When a hafnium substitutional on aluminum complexed with a calcium substitutional on aluminum in w-aluminum nitride (charge -1, spin 1/2, about C1 symmetry, nucleus: N with 4 Al at 1.87 to 1.90 Å, 3.59 Å from the atom with the most spin) is calculated with DD-PBE0 on HSE06 geometries, the ¹⁴N isotropic hyperfine coupling constant is 20.2 MHz, the axial part b of the ¹⁴N hyperfine interaction (A∥ = a_iso + 2b) is 1.47 MHz, the ¹⁴N nuclear quadrupole coupling constant is -0.29 MHz and the Voronoi spin population of the atom is 0.042 electrons.
When an oxygen substitutional on nitrogen complexed with a magnesium substitutional on boron in hexagonal boron nitride (at the measured lattice, charge -1, spin 1/2, about Cs symmetry, nucleus: N with 3 B at 1.43 to 1.45 Å, 4.11 Å from the atom with the most spin, mean of 2 alike) is calculated with PBEsol on HSE06 geometries, the ¹⁴N isotropic hyperfine coupling constant is 0.82 MHz, the axial part b of the ¹⁴N hyperfine interaction (A∥ = a_iso + 2b) is 0.12 MHz, the ¹⁴N nuclear quadrupole coupling constant is 0.24 MHz and the Voronoi spin population of the atom is 0.002 electrons.